Calculated properties

When an O atom (bonded to 2 In and 1 Zn; 3.63 Å from the defect) at interstitial H (charge -1; as a hydroxyl; nearest metals In at 2.7 Å, In at 2.8 Å, In at 2.8 Å, Ga at 2.8 Å and Ga at 2.9 Å) in low-density a-InGaZnO$_{4}$ (ρ = 4.75 g/cm³) is calculated with HSE06 on r²SCAN geometries (remark: such values missed their lab check; a learned potential made the glass; it may ionize in a larger cell; metals trap two of the electrons, and in HSE06 such forms are almost never as stable as charge +1; includes a lasting rearrangement of the glass), the ¹⁷O C_Q is 5.60 MHz.